With PBEsol, we obtain for B migration by the interstitial mechanism in CaF2 (space group Fm-3m) (path: the lowest for long-range travel, charge -1) (remark: a rival form or path lies close; not checked against measurements) a ΔVm (> 0 if the migration barrier rises under compression) of -0.4 Å³.